Simulation summary

When Ru at the Σ17 (530)[001] symmetric tilt grain boundary in bcc Mo (substituting for Mo, 3.46 solute atoms per nm²) is calculated with r²SCAN (remark: the solute changed the boundary's structure), the shortest ruthenium-molybdenum distance is 2.45 Å, the Bader-analysis charge state of the ruthenium solute (negative = electrons gained) is -0.85 e and the additional expansion perpendicular to the boundary plane vs. the clean boundary is -0.06 Å.